{"compound": "orthorhombic AgIO3", "space_group": "P2_12_12_1", "method": "r2SCAN", "total magnetic moment per atom [μB/atom]": 0.00}
{"compound": "monoclinic BeKSbF6", "space_group": "P2_1", "method": "r2SCAN", "total magnetic moment per atom [μB/atom]": 0.00}
{"compound": "rhombohedral Cu11S8", "space_group": "R3m", "method": "r2SCAN", "total magnetic moment per atom [μB/atom]": 0.00}
{"compound": "cubic Zn4Pt3Rh", "space_group": "Im-3m", "method": "PBE", "total magnetic moment per atom [μB/atom]": 0.00}
{"compound": "Rb3Ag2AuP2", "space_group": "C2/m", "method": "r2SCAN", "total magnetic moment per atom [μB/atom]": 0.00}
{"compound": "cubic Ag2Sr", "space_group": "Fd-3m", "method": "PBE", "total magnetic moment per atom [μB/atom]": 0.00}
{"compound": "cubic SnAuLi2", "space_group": "F-43m", "method": "r2SCAN", "total magnetic moment per atom [μB/atom]": 0.00}
{"compound": "AlOCl", "space_group": "I4/m", "method": "r2SCAN", "total magnetic moment per atom [μB/atom]": 0.00}
{"compound": "orthorhombic UO2Cl2", "space_group": "Pnma", "method": "r2SCAN", "total magnetic moment per atom [μB/atom]": 0.00}
{"compound": "HfI2Br2", "space_group": "P2/c", "method": "r2SCAN+rVV10", "total magnetic moment per atom [μB/atom]": 0.00}
{"compound": "hexagonal BeCoB", "space_group": "P-62m", "method": "r2SCAN", "total magnetic moment per atom [μB/atom]": 0.00}
{"compound": "hexagonal NiLiB", "space_group": "P6_222", "method": "PBE", "total magnetic moment per atom [μB/atom]": 0.00}
{"compound": "hexagonal BeF2", "space_group": "P-62c", "method": "r2SCAN+rVV10", "total magnetic moment per atom [μB/atom]": 0.00}
{"compound": "NdMnWO6", "space_group": "P21", "method": "r2SCAN+U", "remark": "4f moments left out", "total magnetic moment per atom [μB/atom]": 0.00}
{"compound": "rhombohedral Cs2IBr", "space_group": "R-3m", "method": "r2SCAN", "total magnetic moment per atom [μB/atom]": 0.00}
{"compound": "ThTl2Po3", "space_group": "C2/m", "method": "r2SCAN+rVV10", "total magnetic moment per atom [μB/atom]": 0.00}